r2SCAN meta-GGA gives the (10-13) surface of Pr3Al4Si6 (space group P-3m1) an E_surf of 0.79 J m⁻².

r²SCAN+U gives Cu32MgCd15O64 (space group I-4, No. 82) a ΔH_f of -0.87 eV atom⁻¹.